DFT results

tetragonal CdPb4Te5 in I4/mmm, tetragonal was studied in PET-OMat-S (machine-learned potential), where its K0 equals 39 GPa. tetragonal S2Si in I-42d, tetragonal (biaxially strained by +0.8% in the (100) plane) was studied in HSE06, where its computed minimum direct band gap equals 4.406 eV. rhombohedral Ta2Ti2W3 in R-3m, rhombohedral (lattice fixed to that of Ta2W3Mo2) was studied in HSE06, where its electronic DOS in a window of about ±0.2 eV centered on the Fermi energy equals 0.900 states/eV per atom. hexagonal CoNi5 in P-6m2, hexagonal was studied in EAM (force field), where its V/N equals 11.0 Å³/atom. trigonal Au3RbS2 in P-3m1, trigonal (lattice fixed to that of CsAu3S2) was studied in MS1, where its computed minimum direct band gap equals 2.381 eV. tetragonal RbSe2V in I-4m2, tetragonal was studied in r²SCAN, where its magnetization M equals 0.50 μ_B/atom. Within PET-OMat-S (machine-learned potential), tetragonal AgAu2Sb2Sn in P-4m2, tetragonal is found to have a lowest q = 0 optical phonon frequency ν_opt (minus sign if imaginary) of 28.03 cm⁻¹. Mg4GeSe3S2 in Cm was studied in TASK, where its average electron effective mass equals 0.14 m₀. 2H-YCuO2 in P63/mmc (-0.5% biaxial strain in the (0001) plane) was studied in PBEsol (remark: without LO-TO splitting), where its highest-frequency Γ mode without LO–TO splitting equals 730 cm⁻¹. cubic NPtTi3 in Pm-3m, cubic was studied in MACE-MPA-0 (machine-learned potential), where its modulus of rigidity (Hill average) equals 72.15 GPa, its Young's modulus (Voigt–Reuss–Hill average) equals 192.3 GPa, its elastic stiffness c11 equals 296.6 GPa, its elastic stiffness c12 equals 138.5 GPa, its elastic stiffness c44 equals 67.88 GPa and its Poisson's ratio (Voigt–Reuss–Hill average) equals 0.332. Within MACE-MPA-0 (machine-learned potential), trigonal LaNS2Sc2 in P-3m1, trigonal is found to have a modulus of rigidity (Hill average) of 59.83 GPa, a Young's modulus (Voigt–Reuss–Hill average) of 148.8 GPa, an elastic stiffness c11 of 163.8 GPa, an elastic stiffness c12 of 58.77 GPa, an elastic stiffness c13 of 63.79 GPa and an elastic stiffness c33 of 171.5 GPa. Within LDA, IrCu3 in Pm-3m is found to have a lowest q = 0 optical phonon frequency ν_opt (minus sign if imaginary) of 152.8 cm⁻¹. tetragonal AlGa3Sr in I4mm, tetragonal was studied in HSE06 (remark: doubtful: it includes the strain energy of another functional's geometry), where its formation energy from the elements equals -0.40 eV per atom. rhombohedral P2PbTe4 in R-3m, rhombohedral (lattice fixed to that of PbAs2Te4) was studied in HSE06, where its computed bandgap equals 0.59 eV. Within PET-OMat-S (machine-learned potential), rock-salt GaN in Fm-3m (+3% biaxial strain in the (110) plane) is found to have a strain energy of 24.99 meV/atom and a half-trace of the in-plane stress tensor (compression negative) of 13.09 GPa. orthorhombic AlLaZn in Imm2, orthorhombic (biaxially strained by +2% in the (001) plane) was studied in SevenNet-0 (machine-learned potential) (remark: without LO-TO splitting), where its highest-frequency Γ mode without LO–TO splitting equals 217 cm⁻¹.